Within GGA-PBEsol, RuB (P-6m2) (at 3 GPa) is found to have a reflectivity R(λ = 589 nm) of 44.55 %, a refractive index n (λ = 589 nm) of 3.606, an imaginary refractive index (589 nm) of 2.190, a refractive index n (λ = 193 nm) of 2.351 and an imaginary refractive index (193 nm) of 2.049.

pyrite-type zinc peroxide was studied in r²SCAN, where its reflectivity R(λ = 589 nm) equals 11.09 %, its refractive index n (λ = 589 nm) equals 1.998, its imaginary refractive index (589 nm) equals 0.000, its refractive index n (λ = 193 nm) equals 2.409 and its imaginary refractive index (193 nm) equals 0.309.

Within r²SCAN, Al<sub>5</sub>N<sub>3</sub>As<sub>2</sub> (I4/mmm, no. 139) is found to have a reflectivity R(λ = 589 nm) of 24.68 %, an imaginary refractive index (589 nm) of 0.744 and a refractive index n (λ = 193 nm) of 1.864.

the Au-Ag-Pd-Sn compound AuAgPdSn (Ama2, no. 40) was studied in GGA-PBEsol, where its reflectivity R(λ = 589 nm) equals 58.38 %, its refractive index n (λ = 589 nm) equals 2.431, its imaginary refractive index (589 nm) equals 3.405 and its imaginary refractive index (193 nm) equals 1.843.

Pb<sub>3</sub>HgTe<sub>4</sub> (lead mercury telluride) (P4/mmm, no. 123) was studied in GGA-PBEsol, where its reflectivity R(λ = 589 nm) equals 66.52 %, its refractive index n (λ = 589 nm) equals 4.371, its imaginary refractive index (589 nm) equals 4.835, its refractive index n (λ = 193 nm) equals 1.317 and its imaginary refractive index (193 nm) equals 1.790.

Within WC, WMn<sub>2</sub>Ge (tungsten manganese germanide) (P4/mmm, no. 123) (biaxially strained by +2.25% in the (001) plane) is found to have a reflectivity R(λ = 589 nm) of 57.14 %, a refractive index n (λ = 589 nm) of 3.292, an imaginary refractive index (589 nm) of 3.508, a refractive index n (λ = 193 nm) of 1.499 and an imaginary refractive index (193 nm) of 2.652.

FePdP (iron palladium phosphide) (P4/nmm, no. 129) was studied in r2SCAN-L, where its reflectivity R(λ = 589 nm) equals 47.26 %, its refractive index n (λ = 589 nm) equals 3.358, its imaginary refractive index (589 nm) equals 2.545, its refractive index n (λ = 193 nm) equals 1.987 and its imaginary refractive index (193 nm) equals 1.520.

ScHfGa4 (F-43m) (on the lattice of ScHfAl4) was studied in GGA-PBEsol, where its reflectivity R(λ = 589 nm) equals 62.86 %, its refractive index n (λ = 589 nm) equals 4.616, its imaginary refractive index (589 nm) equals 4.263, its refractive index n (λ = 193 nm) equals 0.978 and its imaginary refractive index (193 nm) equals 2.787.